Simulation summary

With r2SCAN+U, we obtain for Fe3O2(O2)3 [R-3m] an energy gain of the lowest magnetic state found (collinear or noncollinear) over the trial's own order of 5.6 meV per magnetic atom, a non-collinear energy gain ΔE at fixed cell and atomic positions of 12.5 meV per magnetic atom, an angle between moments on the nearest non-collinearly aligned neighbours of 119 deg, an energy gain of noncollinear order over the lowest collinear state of 5.6 meV per magnetic atom, an energy lowering from the most stable planar or collinear to a non-coplanar spin structure of 0.0 meV per magnetic atom and a stabilization energy of the lowest collinear or noncollinear state relative to the ferromagnet of 174 meV per magnetic atom.
With r2SCAN+U, we obtain for Fe5SiO8 [P21/c] an energy gain of the lowest magnetic state found (collinear or noncollinear) over the trial's own order of 1.1 meV per magnetic atom, a non-collinear energy gain ΔE at fixed cell and atomic positions of 0.9 meV per magnetic atom, an energy gain of noncollinear order over the lowest collinear state of 1.1 meV per magnetic atom, an energy lowering from the most stable planar or collinear to a non-coplanar spin structure of 0.0 meV per magnetic atom and a stabilization energy of the lowest collinear or noncollinear state relative to the ferromagnet of 112 meV per magnetic atom.